DFT results

We ran LDA on a two-dimensional structure of Bi2InSbTe6 (space group Cm) (1 layer) (remark: doubtful: it includes the strain energy of another functional's geometry) and found that its formation energy is -0.13 eV/atom.

When a neutral carbon vacancy (VC) (site 3 of 6) in ZrTaC2 (space group Pmm2) (24-atom cell) is calculated with PBEsol, the density of states within about 0.4 eV of the Fermi level is 0.284 states/eV per atom.

When the (100) surface of FeB-type HfSi (space group Pnma) (6.9 Å film) is calculated with PBEsol (remark: doubtful: it includes the strain energy of another functional's geometry), the surface energy is 2.71 J/m2.

We ran PBEsol on the (001) surface of rock-salt BaSe (space group Fm-3m) (13.1 Å film) and found that its surface energy is 0.33 J/m2.

We ran PBE on the (110) surface of rock-salt CaSe (space group Fm-3m) (4.2 Å film) and found that its surface energy is 0.63 J/m2.

When a thin (110)-oriented layer of ZnSe (about 8 Å thick) is calculated with PBEsol+D3(BJ), the ionization potential is 5.69 eV.

We ran HSE06 on the (11-20) facet of Al2NP (space group P3m1) (8.7 Å film) and found that its computed band gap is 1.96 eV.

We ran r2SCAN on the (010) facet of marcasite-type OsP2 (14.7 Å film) and found that its ionization potential is 5.60 eV.

We ran RPBE on Li8Na4Hg3Pb (space group Pm-3m) (remark: doubtful: it includes the strain energy of another functional's geometry) and found that its energy of mixing from Li2NaPb and Li2NaHg in the Fm-3m structure is 10.99 meV/atom.

When a neutral Ge vacancy (site 2 of 5) in Ge5Si7 (space group R3) (24-atom cell) is calculated with PBEsol, the mean outward shift of the defect site's first shell of neighbours is -0.400 Å and the largest shift of a host atom is 0.433 Å.

When a neutral K vacancy in KFe2As2 (space group I4/mmm) (25-atom cell, from the pure elements) is calculated with LDA, the formation energy is 1.94 eV.

We ran r2SCAN on the (010) facet of PdTeSe (space group P2_1/c) (9.6 Å film) and found that its density of states within about 0.2 eV of the Fermi level is 0.559 states/eV per atom.

We ran PBE on the (11-20) facet of SnPbSTe (space group R3m) (6.6 Å film) and found that its surface energy is 0.33 J/m2.

We ran PBEsol on the (111) facet of vacancy-ordered double perovskite Cs2SnCl6 (space group Fm-3m) (11.9 Å film) and found that its electron affinity is 4.08 eV.

We ran PBEsol on BaAg2Ga (space group R-3m) and found that its formation energy is -0.24 eV/atom.

We ran AM05 on neutral lithium in an interstitial position (Li_{i}) in CuAlTi2O6 (space group R3) (40-atom cell, from the pure elements) (remark: doubtful: it includes the strain energy of another functional's geometry) and found that its formation energy is 0.17 eV.